[r²SCAN] orthorhombic CrBrI2 (Amm2, no. 38) (remark: not the ground state; doubtful: it includes the strain energy of another functional's geometry): relative energy vs. the Ama2 polymorph = -1.74 meV per atom